First-principles data

Q: What does PET-OMat-S (machine-learned potential) give for monoclinic scandium aluminum gallium nitride ScAlGa2N4 in #6?
A: The shear modulus (Hill average) is 79.88 GPa, the Young's modulus (Hill average) is 205.7 GPa, the Poisson's ratio (Hill average) is 0.288, the longitudinal speed of sound in a polycrystal is 7.665 km/s, the transverse speed of sound in a polycrystal is 4.185 km/s and the elastic Debye temperature is 604.1 K.

Task: estimate the GGA-PBE result for monoclinic magnesium cadmium zinc oxide MgCdZn4O6 in #8 (uniaxial strain ∥ [010]: -0.8%).
Answer: hole mass (harmonic mean over directions) 0.496 m_e, energy relative to the unstrained cell 0.250 meV/atom and uniaxial stress, positive in tension -0.884 GPa